DFT results

harmonic transition-state theory on optB88-vdW//rev-vdW-DF2 predicts that the surface reaction RuO<sub>3</sub>(OH)_ads + H_ads → RuO<sub>3</sub>_ads + H<sub>2</sub>O_ads on Ru/Si-terminated CsCl-structure RuSi(110) (remark: the same calculation in rev-vdW-DF2 missed its lab check on barriers; the saddle is only one stage's, and another may be higher; DFT didn't follow the whole path; a reactant or product has no intact minimum) has a 200 °C forward rate constant per site at unit coverages, log10(k/s⁻¹) of -10.5, a 300 °C forward rate constant per site at unit coverages, log10(k/s⁻¹) of -6.3 and a 400 °C forward rate constant per site at unit coverages, log10(k/s⁻¹) of -3.4.